Computed values

crystal & system & functional & change of the net moment by a vacancy [μB] \\
\hline
scheelite-type LuVO$_{4}$ & neutral vacancy on the O sublattice & DFT-r2SCAN & 2 \\